## trigonal In2Au2MgBa [P-3m1]
AM05 results
calculated electronic band gap: 0.00 eV

## monoclinic Pb6Se3TeS2 [C2/m]
HSE results
calculated E_g^dir: 0.624 eV

## Ba2AlAsO6 [Fm-3m]
GGA-PBEsol results
cell volume per atom: 11.7 Å³/atom

## hexagonal Ti3YB8 [P6/mmm]
r²SCAN results
cell volume per atom: 9.4 Å³/atom